Formula	Case	Theory	Remark	C_Q(²H) [MHz]	Quadrupole asymmetry parameter η
amorphous In-Ga-Zn oxide (In:Ga:Zn = 2:3:1)	H atom (neighbours Ga at 1.54 Å (which has 3 O); nearest O at 2.48 and 2.61 Å) at an O vacancy holding one H (charge -1; as H on metal; the missing O was bonded to 1 In and 2 Ga; nearest metals Ga at 1.8 Å, Ga at 1.8 Å, In at 2.1 Å, Ga at 3.6 Å and Ga at 3.6 Å)	HSE06 on r²SCAN geometries	such values missed their lab check, which had only other elements; a learned potential made the glass; it may ionize in a larger cell; metals trap two of the electrons, and in HSE06 such forms are almost never as stable as charge +1	0.081	0.11
amorphous InZnO_x (In/Zn = 1/1)	H atom (neighbours In at 1.95 Å (which has 4 O), In at 1.96 Å (5 O); nearest O at 2.40 and 2.50 Å) at interstitial H (charge -1; as H on metal; nearest metals In at 2.0 Å, In at 2.0 Å, Zn at 2.8 Å, In at 2.9 Å and In at 3.8 Å)	DFT (r2SCAN)	such values missed their lab check, which had only other elements; a learned potential made the glass; usually not the lowest form at this charge; the sign means little, as η is near 1	-0.030	0.95